| Compound | Symmetry | System | Method | Remark | ²⁹Si principal hyperfine coupling constant (smallest in magnitude) [MHz] | Middle principal silicon-29 HFC value by magnitude [MHz] | ²⁹Si principal hyperfine coupling constant of largest magnitude [MHz] |
|---|---|---|---|---|---|---|---|
| diamond cubic Si | Fd-3m | B on Si's site next to Ga on Si's site, charge -1, spin 1/2, about C3v symmetry, nucleus: Si with 3 Si at 2.34 to 2.37 Å and 1 Ga at 2.43 Å, 3.96 Å from the atom with the most spin, mean of 3 alike | HSE06 hybrid DFT | probably depends on the cell's size; the isotropic part lacks core polarization | 0.39 | 1.06 | -7.89 |